DFT results

a Pd5Ag2(001) slab (C2/c, No. 15) (d_slab = 10.7 Å) was studied in r2SCAN meta-GGA, where its nearest-neighbor distance averaged over all atoms equals 2.724 angstrom, its slab thickness d between the centres of the outermost atoms equals 9.971 angstrom and its smallest interatomic separation equals 2.636 angstrom. Na substituting for Zr (18-fold site) in Zr2Ru12Si7 (P-6) (1 in 4) was studied in r2SCAN meta-GGA, where its substitution energy E_sub equals 3.21 eV.